1. a-Si₃N₄ slab terminated by NH₂ (4.3 nm⁻²) and NH (4.3 nm⁻²), reaction NH2* + butanal → N=C4H8* + H2O, 1.16 nm² periodic slab, gas held at 10 Pa: transition-state theory on rev-vdW-DF2//r2SCAN+rVV10 (remark: this method missed its lab check on sticking probabilities; its edge-sharing tetrahedra may be unusually reactive; one patch of a glass that a learned potential made; the slab has a lower form; with estimated vibrations) log10 of the forward rate constant from the adsorbed state (s⁻¹) at 250 °C -2.0
2. pristine Cu(111), reaction WCl5 → WCl4* + Cl*, surface cell area 0.88 nm²: RPBE//r2SCAN+rVV10 (remark: r2SCAN+rVV10 missed its lab check on barriers) activation energy from the adsorbed state 0.22 eV, saddle-point energy relative to the isolated reactants 0.20 eV
3. Hf₀.₅Zr₀.₅O₂ in the polar orthorhombic phase (space group Pca2_1, No. 29) with uncompensated V_O on 1.56% of O sites, ε = -2% (biaxial), (001) film, Hf₁₆Zr₁₆O₆₃ SQS supercell, uniform P reversal along the tetragonal-mediated path: r2SCAN+rVV10 (remark: this method missed its lab check; real films switch at far lower fields) ideal coercive field from the steepest point of the switching energy profile, forward 15.2 MV/cm, theoretical intrinsic coercivity from the steepest slope of the polarization-reversal path, backward 15.0 MV/cm
4. c-Si, Se_Si-Hᵢ associate, overall spin moment 0 μB when the defect charge is +1, 1 μB when it is 0: HISS (remark: depends on the cell's size; this method missed its lab check) donor level (+/0) above Ev 1.39 eV, donor level (+/0) below Ec 0.03 eV
5. t-phase (P42/nmc) ZrO₂ with La and Ti dopants on 12.5% and 6.25% of the cation sites and compensating vacancies on 3.12% of the O sublattice, fully relaxed, single Zr₂₆La₄Ti₂O₆₂ SQS: r2SCAN+rVV10 (remark: the tetragonal cell is distorted, and is tetragonal only on average) CN_eff(O) 3.2, mean bond length at O sites 2.148 angstrom
6. Zn substituting for one Rh atom 0.7 Å beneath the stepped Rh(211) surface: r2SCAN+rVV10 on rescaled rev-vdW-DF2 geometries (remark: the same calculation in rev-vdW-DF2 missed its lab check on pure metals; the slab may have a lower magnetic state) substitution energy E_sub (Zn on the Rh site, elemental solid reference states) -1.20 eV, energy change on moving the impurity to this site from an equivalent site 4.5 Å below the surface -0.78 eV
7. hydroxylated (1̄11) surface of monoclinic HfO₂ with 2.3 terminal OH/nm² and 2.3 bridging OH/nm², gain peak (mostly the bend of NH bonded to C and Hf) in the infrared difference spectrum (after less before, reacting groups only, field normal to the surface, 20 cm-1 line width) of the step OH* + aniline → NHPh* + H2O, 1.3 nm² surface cell: r2SCAN+rVV10 (remark: not checked against measurements; the product may have lower forms) ΔIIR gained per cell (equal-height single line) 19 km/mol
8. the gas-phase dissociative ionization e⁻ + InOI → InO + I⁺ + 2 e⁻: B2GP-PLYP-D3(BJ)//ωB97X-D3(BJ) (remark: not checked against measurements) reaction threshold energy from thermochemistry at 0 K 12.65 eV
9. Ru in Fm3̄m, shear displacement of 1/2[110] across the (001) slip plane: LDA on r2SCAN geometries (remark: not checked against measurements) γus (normal relaxation only) 1477 mJ/m²
10. AbA/BaB/AbA-stacked 3-layer MoSe₂, bottom-up stacking notation, uppercase anions: HSE06-D3(BJ) on r2SCAN+rVV10 geometries (remark: not checked against measurements) out-of-plane potential difference (top minus bottom, in vacuum) 0.0 mV, out-of-plane 2D polarization (positive upward) 0.000 pC/m
11. amorphous In-Ga-Zn oxide (In:Ga:Zn = 2:1:2), O atom (bonded to 2 In and 2 Zn at 1.94 to 2.26 Å) (the lower in coupling of 2 such), defect-free, quenched sample 1: r2SCAN meta-GGA (remark: such values missed their lab check; a learned potential made the glass; the sign means little, as η is near 1) C_Q(¹⁷O) -1.98 MHz, electric field gradient asymmetry parameter 0.94
12. a free-standing (11-20) film of 10 cation layers cut from wurtzite (P63mc) AlN, with 3 HF taken up on each face per 27 Å² cell: r2SCAN+rVV10 (remark: not checked against measurements) distance between cation planes 1 and 2, counting inward from the surface (average of top and bottom faces) 1.828 angstrom, distance between cation planes 2 and 3, counting inward from the surface (average of top and bottom faces) 1.458 angstrom, distance between cation planes 3 and 4, counting inward from the surface (average of top and bottom faces) 1.593 angstrom, distance between cation planes 4 and 5, counting inward from the surface (average of top and bottom faces) 1.529 angstrom, distance between cation planes 5 and 6, counting inward from the surface (average of top and bottom faces) 1.568 angstrom